tetragonal CuInS2 (101)/tetragonal ZnGeP2 (101) heterointerface, fit 2 | r2SCAN+rVV10 (remark: this method missed its lab check) | valence offset (film less substrate) -0.07 eV | conduction offset (film less substrate) -1.12 eV